Mo on Te's site beside a vacancy of Te across the layer in free-standing monolayer 2H-MoTe2; r²SCAN+rVV10 (remark: not checked against measurements); formation energy when neutral (from bcc Mo and solid Te) 5.97 eV; formation energy when neutral (Mo-rich) 5.31 eV; formation energy when neutral (Te-rich) 6.63 eV
2O_S (adjacent sites, opposite S planes) in freestanding 1L 2H-MoS$_{2}$; r²SCAN+rVV10 (remark: a lower bound, as the guest's own compounds aren't counted; not checked against measurements); formation energy when neutral (Mo-rich, with O from O2 gas) -5.61 eV; formation energy when neutral (S-rich, with O from O2 gas) -2.84 eV
free-standing 2H-WSe$_{2}$ monolayer with Pb at the Se site; r²SCAN+rVV10 (remark: a lower bound, as the guest's own compounds aren't counted; not checked against measurements); formation energy when neutral (W-rich, with Pb from fcc Pb) 2.17 eV; formation energy when neutral (Se-rich, with Pb from fcc Pb) 2.98 eV